DFT results

* LaYO3 (lanthanum yttrium oxide) in P21/m, no. 11: PBEsol computed band gap Eg 3.94 eV